{"formula": "(101)-oriented Li6S2Se surface", "sg": "I4/mmm", "case": "t_film = 11.9 Å", "xc": "DFT-HSE06", "theoretical energy gap [eV]": 4.35}
{"formula": "(010)-oriented AuNaI3 surface", "sg": "C2/m", "case": "t_film = 8.1 Å", "xc": "DFT-HSE06", "theoretical energy gap [eV]": 1.83}
{"formula": "Sc2Ba2Sb2P", "sg": "I4/mmm", "xc": "HSEsol", "theoretical energy gap [eV]": 0.00}
{"formula": "(10-10)-oriented ZnCaO2 surface", "sg": "P3121", "case": "t_film = 11.0 Å", "xc": "DFT-HSE06", "theoretical energy gap [eV]": 3.72}
{"formula": "(100)-oriented ZnBeGe2As4 surface", "sg": "I-4", "case": "t_film = 13.8 Å", "xc": "DFT-r2SCAN", "theoretical energy gap [eV]": 1.00}
{"formula": "MgRa2F6", "sg": "I4/mmm", "xc": "DFT-PBEsol", "theoretical energy gap [eV]": 6.42}
{"formula": "Pd10VTa", "sg": "C2/m", "xc": "BEEF-vdW", "theoretical energy gap [eV]": 0.00}
{"formula": "Co4Fe", "case": "(0001) film, ≈8-Å-thick layer, film plane {111} in the underlying cubic frame", "xc": "LDA (VWN)", "theoretical energy gap [eV]": 0.00}
{"formula": "(11-20)-oriented In3Au3Sb surface", "sg": "R-3", "case": "t_film = 8.3 Å", "xc": "HSEsol", "theoretical energy gap [eV]": 0.00}
{"formula": "Zn3Pt3Sc2Zr", "sg": "Amm2", "xc": "r²SCAN+D3(BJ)-ATM", "theoretical energy gap [eV]": 0.00}
{"formula": "GaZnAu6Ba2", "sg": "R-3m", "xc": "DFT-HSE06", "theoretical energy gap [eV]": 0.00}
{"formula": "ordered Mg0.5Hg0.5Te", "sg": "Pmn21", "xc": "DD-RSH-CAM", "theoretical energy gap [eV]": 1.46}
{"formula": "Ta3Mo", "sg": "Imma", "case": "(110) surface, 7.9 Å film", "xc": "DFT-PBEsol", "theoretical energy gap [eV]": 0.00}
{"formula": "Si (elemental silicon)", "case": "(311) facet, hydrogen-terminated film, 16.4 Å thick", "xc": "DFT-HSE06", "theoretical energy gap [eV]": 1.48, "measured": "bulk Si (diamond structure, Fd-3m): band gap 1.12 eV"}
{"formula": "(110)-oriented AlFeMn surface", "sg": "I4mm", "case": "t_film = 9.4 Å", "xc": "DFT-HSE06", "theoretical energy gap [eV]": 0.00}
{"formula": "Ca2LaYIr2Zn2", "sg": "C2", "xc": "r²SCAN+SOC", "theoretical energy gap [eV]": 0.00}